Simulation summary

According to MS0, chalcopyrite MgGeP2 has a ΔH_f of -0.41 eV/atom.